DFT results

Q: What does PBEsol give for Rb2Ag2HfTe4 [C222]?
A: The ΔEf is -0.72 eV/atom.

Task: estimate the PET-OMAD-S+D3(BJ) (machine-learned potential) result for a two-dimensional crystal of Sn4ZrS10 [C2/m, monoclinic] (thickness 1 layer).
Answer: ΔEf -0.67 eV/atom

Task: estimate the HSE06 result for Ag3AuSb4Te4 [Cm] (remark: doubtful: it relaxed to a cell whose proportions differ from the given one's by over 8%).
Answer: ΔEf -0.06 eV/atom

Q: What does HSE06 give for Ba8Mg [I4/mmm] (remark: doubtful: it includes the strain energy of another functional's geometry)?
A: The ΔEf is 0.02 eV/atom.

Task: estimate the MACE-MPA-0 (machine-learned potential) result for Cu2GeO3 [Cc, monoclinic].
Answer: ΔEf -1.02 eV/atom

Task: estimate the HSE06 result for BiMgBaF [P4/nmm, tetragonal].
Answer: ΔEf -2.02 eV/atom

Task: estimate the HSE06 result for In2MgSr3 [P4/mmm, tetragonal] (remark: doubtful: it includes the strain energy of another functional's geometry).
Answer: ΔEf -0.32 eV/atom

Q: What does MACE-MPA-0 (machine-learned potential) give for HfBi2SrO6 [R3, rhombohedral]?
A: The ΔEf is -2.39 eV/atom.

Q: What does rev-vdW-DF2 give for Al4S4TeSe [Cm, monoclinic]?
A: The ΔEf is -0.97 eV/atom.

Q: What does r²SCAN+D3(BJ) give for Zn3Cu2Sc2 [C2/m, monoclinic]?
A: The ΔEf is -0.33 eV/atom.

Q: What does MS2 give for TlLi2AsI6 [R-3, rhombohedral] (remark: doubtful: it includes the strain energy of another functional's geometry)?
A: The ΔEf is -0.79 eV/atom.

Q: What does HSE06 give for InCu3 [P63/mmc, hexagonal] (remark: doubtful: it includes the strain energy of another functional's geometry)?
A: The ΔEf is -0.05 eV/atom.

Task: estimate the LDA result for TiNiSi-type PtTiGe (remark: doubtful: it includes the strain energy of another functional's geometry).
Answer: ΔEf -0.85 eV/atom

Task: estimate the r²SCAN result for TaWAs2 [Amm2].
Answer: ΔEf -0.17 eV/atom

Task: estimate the r²SCAN+D3(BJ) result for a two-dimensional crystal of MoWSSe3 [Pmc21, orthorhombic] (thickness 1 layer).
Answer: ΔEf -0.68 eV/atom

Q: What does PBEsol give for WVO4 [I41md, tetragonal]?
A: The ΔEf is -2.27 eV/atom.

Task: estimate the r²SCAN+D3(BJ) result for Ge2SSe3 [P-1, triclinic] (remark: doubtful: it includes the strain energy of another functional's geometry).
Answer: ΔEf -0.21 eV/atom

Task: estimate the PET-OMat-S (machine-learned potential) result for FePt2 [I41/amd].
Answer: ΔEf -0.22 eV/atom

Task: estimate the vdW-DF3-opt1 result for PdCs2Te2 [Pbam, orthorhombic].
Answer: ΔEf -0.86 eV/atom

Task: estimate the LDA result for CuSc6TeSe [P-6, hexagonal] (remark: doubtful: it includes the strain energy of another functional's geometry).
Answer: ΔEf -0.73 eV/atom

Q: What does AM05 give for K2LiAlH6 [Fm-3m]?
A: The ΔEf is -0.23 eV/atom.

Task: estimate the WC result for AlCu6 [R-3m, rhombohedral] (remark: doubtful: it includes the strain energy of another functional's geometry).
Answer: ΔEf -0.01 eV/atom

Task: estimate the r²SCAN result for Pt3Co [P4/mmm, tetragonal].
Answer: ΔEf -0.11 eV/atom

Task: estimate the MS2 result for PbS2 [Pnnm, orthorhombic] (remark: doubtful: it includes the strain energy of another functional's geometry).
Answer: ΔEf -0.27 eV/atom